Simulation summary

When UPTe (I4/mmm) is calculated with r²SCAN, the wavelength at the reflectance minimum is 580 nm and the minimum reflectance of the dip is 40 %.
When BiIn₂SnTe₄ (P2/m) is calculated with r2SCAN+rVV10, the wavelength at the reflectance minimum is 510 nm and the minimum reflectance of the dip is 62 %.
When La2PtCu5 (Cmcm) is calculated with r²SCAN, the wavelength at the reflectance minimum is 520 nm and the minimum reflectance of the dip is 46 %.
We ran r²SCAN on Y₃Ru₂Cu (P4/mmm) and found that its wavelength at the reflectance minimum is 390 nm and its minimum reflectance of the dip is 37 %.
We ran r²SCAN on YbMgCd₂ (Fm3̄m) and found that its wavelength at the reflectance minimum is 480 nm and its minimum reflectance of the dip is 55 %.
When Sc2NiPd (Fm-3m) is calculated with r²SCAN, the wavelength at the reflectance minimum is 460 nm and the minimum reflectance of the dip is 31 %.
When CaRh₃ZnSi (P6̄m2) is calculated with r²SCAN, the wavelength at the reflectance minimum is 600 nm and the minimum reflectance of the dip is 61 %.
We ran r²SCAN on La₄CoRu₃Si₄ (P4̄m2) and found that its wavelength at the reflectance minimum is 440 nm and its minimum reflectance of the dip is 41 %.
When SrAuZnSn2 (I-4m2) is calculated with r²SCAN, the wavelength at the reflectance minimum is 390 nm and the minimum reflectance of the dip is 55 %.
When LaAg4Zn2 (I4/mmm) is calculated with r²SCAN, the wavelength at the reflectance minimum is 680 nm and the minimum reflectance of the dip is 62 %.
When HfTa₈Nb₂ (C2/m) is calculated with r²SCAN, the wavelength at the reflectance minimum is 530 nm and the minimum reflectance of the dip is 39 %.
We ran r²SCAN on Ca₂Au₄Ga₃Al (P4̄m2) and found that its wavelength at the reflectance minimum is 630 nm and its minimum reflectance of the dip is 62 %.
When AcZn₂AlSi (Imm2) is calculated with r²SCAN, the wavelength at the reflectance minimum is 570 nm and the minimum reflectance of the dip is 53 %.
We ran r²SCAN on Ca2PtCu3Ge4 (P-4m2) and found that its wavelength at the reflectance minimum is 440 nm and its minimum reflectance of the dip is 31 %.
When V3Cr2Al (P4/mmm) is calculated with r²SCAN, the wavelength at the reflectance minimum is 630 nm and the minimum reflectance of the dip is 53 %.
We ran r²SCAN on Ni₃ZnC (Pm3̄m) and found that its wavelength at the reflectance minimum is 390 nm and its minimum reflectance of the dip is 30 %.
We ran r²SCAN on LaMgAuSn (F4̄3m) and found that its wavelength at the reflectance minimum is 420 nm and its minimum reflectance of the dip is 51 %.
We ran r²SCAN on TiPd₄In₃ (P4/mmm) and found that its wavelength at the reflectance minimum is 410 nm and its minimum reflectance of the dip is 47 %.
When TiPd4Al (C2/m) is calculated with r²SCAN, the wavelength at the reflectance minimum is 550 nm and the minimum reflectance of the dip is 51 %.
When TbNiGa₂ (Cmcm) is calculated with r²SCAN, the wavelength at the reflectance minimum is 400 nm and the minimum reflectance of the dip is 43 %.
We ran r2SCAN+rVV10 on Sr6RhIr (C2/m) and found that its wavelength at the reflectance minimum is 420 nm and its minimum reflectance of the dip is 41 %.
We ran r²SCAN on CaZrTiIr2 (I-4m2) and found that its wavelength at the reflectance minimum is 390 nm and its minimum reflectance of the dip is 39 %.
When BaCu₂In (P6₃/mmc) is calculated with r²SCAN, the wavelength at the reflectance minimum is 420 nm and the minimum reflectance of the dip is 25 %.
When Y₆RuAg₅ (Cmmm) is calculated with r²SCAN, the wavelength at the reflectance minimum is 390 nm and the minimum reflectance of the dip is 32 %.